Calculated properties

TiN(100) (clean surface), reaction RuO4 → RuO3* + O* at a full inhibitor layer of pyridine (bound by pyridine → C5H4N* + ½ H2; 4.5 per nm²), less one molecule per cell,, A = 1.78 nm², P = 10 Pa | transition-state theory on r2SCAN+rVV10 (remark: not checked against measurements; its electronic state is in doubt; with estimated vibrations) | Arrhenius activation energy of the surface reaction starting from the adsorbed state at 250 °C 0.38 eV | log10(A / s⁻¹) for the reaction from the adsorbed state at 250 °C 13.2 | base-10 logarithm of the unimolecular rate constant from the adsorbed state in s⁻¹ at 250 °C 9.5 | lg(k_rev/s⁻¹), T = 250 °C 9.5 | log10 of the forward turnover frequency in s⁻¹ at 250 °C, neglecting the reverse reaction 4.3
a-HfO₂ with an OH site density of 6.7 sites/nm², reaction O-H* + HfCp2Me2 → O-Hf(C5H5)2Me* + CH4 (HfCp2Me2 = bis(cyclopentadienyl)dimethylhafnium) at a full inhibitor layer of trimethoxy(propyl)silane (bound by Si(nPr)(OMe)3 + H* → SiC5H13O2* + CH4O; 2.5 per nm²), less one molecule per cell,, A = 1.19 nm², P = 10 Pa | transition-state theory on rev-vdW-DF2//r2SCAN+rVV10 (remark: not checked against measurements; one patch of a glass that a learned potential made; with estimated vibrations) | Arrhenius activation energy of the surface reaction starting from the adsorbed state at 250 °C 1.41 eV | base-10 logarithm of the unimolecular rate constant from the adsorbed state in s⁻¹ at 250 °C -2.1 | lg(k_rev/s⁻¹), T = 250 °C -8.1 | log10 of the reaction probability at 250 °C -12.2
amorphous Si3N4 with 4.3 NH2 and 4.3 NH per nm², reaction N-H* + RuCp2 → N-Ru(C5H5)* + CpH (RuCp2 = bis(cyclopentadienyl)ruthenium) at a full inhibitor layer of acetic acid (bound by AcOH + NH2* → C2H3O2* + NH3; 4.3 per nm²), less one molecule per cell,, 1.16 nm² cell, gas at 10 Pa | transition-state theory on r2SCAN+rVV10 (remark: not checked against measurements; its edge-sharing tetrahedra may be unusually reactive; one patch of a glass that a learned potential made; the slab has a lower form; with estimated vibrations) | Arrhenius activation energy of the surface reaction starting from the adsorbed state at 250 °C 3.27 eV | log10(A / s⁻¹) for the reaction from the adsorbed state at 250 °C 11.8 | base-10 logarithm of the unimolecular rate constant from the adsorbed state in s⁻¹ at 250 °C -19.7 | lg(k_rev/s⁻¹), T = 250 °C 7.5 | log10 of the reaction probability at 250 °C -28.9
a-SiO₂ with an OH site density of 4.1 sites/nm², reaction O-H* + Ru(acac)2(CO)2 → O-Ru(acac)(CO)2* + Hacac (Ru(acac)2(CO)2 = bis(acetylacetonato)dicarbonylruthenium) at a full inhibitor layer of (dimethylamino)trimethylsilane (bound by SiMe3(NMe2) + H* → SiC3H9* + C2H7N; 2.8 per nm²), less one molecule per cell,, A = 1.45 nm², P = 10 Pa | transition-state theory on ωB97M-V//r2SCAN+rVV10 (remark: not checked against measurements; crowded by its periodic images; from a constrained structure, not a true saddle; one patch of a glass that a learned potential made; the slab has a lower form; the top may be a constrained point on the way into the layer; with estimated vibrations) | Arrhenius activation energy of the surface reaction starting from the adsorbed state at 250 °C 1.36 eV | base-10 logarithm of the unimolecular rate constant from the adsorbed state in s⁻¹ at 250 °C -2.1
a-Al₂O₃ with an OH site density of 7.2 sites/nm², reaction OH* + ethanedithiol → C2H5S2* + H2O (ethanedithiol = 1,2-ethanedithiol), A = 1.11 nm², P = 10 Pa | transition-state theory on optB88-vdW//r2SCAN+rVV10 (remark: r2SCAN+rVV10 missed its lab check on sticking probabilities; one patch of a glass that a learned potential made; the slab has a lower form) | Arrhenius activation energy of the surface reaction starting from the adsorbed state at 250 °C 0.58 eV | base-10 logarithm of the unimolecular rate constant from the adsorbed state in s⁻¹ at 250 °C 5.8 | lg(k_rev/s⁻¹), T = 250 °C 10.9 | log10 of the reaction probability at 250 °C -2.6
clean W(110), reaction HfCpCl3 → Hf(C5H5)Cl2* + Cl* (HfCpCl3 = trichloro(cyclopentadienyl)hafnium) at a full inhibitor layer of butanethiol (bound by BuSH → C4H9* + S* + ½ H2; 2.7 per nm²), less one molecule per cell,, A = 1.48 nm², P = 10 Pa | transition-state theory on rev-vdW-DF2//r2SCAN+rVV10 (remark: not checked against measurements; with estimated vibrations) | Arrhenius activation energy of the surface reaction starting from the adsorbed state at 250 °C 0.36 eV | base-10 logarithm of the unimolecular rate constant from the adsorbed state in s⁻¹ at 250 °C 9.7 | lg(k_rev/s⁻¹), T = 250 °C 9.0 | log10 of the forward turnover frequency in s⁻¹ at 250 °C, neglecting the reverse reaction 4.1
clean Cu(111), reaction [C5H4N]* + Hf(MeCp)2Me(OMe) → Me* + [C5H4N]Hf(MeCp)2(OMe)* (Hf(MeCp)2Me(OMe) = methoxo(methyl)bis(methylcyclopentadienyl)hafnium) at a full inhibitor layer of pyridine (bound by pyridine → C5H4N* + ½ H2; 4.7 per nm²), A = 1.48 nm², P = 10 Pa | transition-state theory on optB88-vdW//r2SCAN+rVV10 (remark: not checked against measurements; from a constrained structure, not a true saddle; with estimated vibrations) | Arrhenius activation energy of the surface reaction starting from the adsorbed state at 250 °C 5.59 eV | base-10 logarithm of the unimolecular rate constant from the adsorbed state in s⁻¹ at 250 °C -42.3 | log10 of the reaction probability at 250 °C -53.6
hydroxylated monoclinic ZrO2(-111), with 4.5 bridging OH per nm², reaction C4H10O3P* + H2O → BuPO3H2 + OH* at a full inhibitor layer of butylphosphonic acid (bound by BuPO3H2 + OH* → PC4H10O3* + H2O; 4.5 per nm²), 1.33 nm² cell, gas at 10 Pa | transition-state theory on r2SCAN+rVV10 (remark: this method missed its lab check on layers' densities and losses; a higher saddle may lie on the way; the reference surface relaxed to a lower form) | Arrhenius activation energy of the surface reaction starting from the adsorbed state at 250 °C 0.66 eV | log10(A / s⁻¹) for the reaction from the adsorbed state at 250 °C 11.9 | base-10 logarithm of the unimolecular rate constant from the adsorbed state in s⁻¹ at 250 °C 5.5 | log10 of the reaction probability at 250 °C -13.2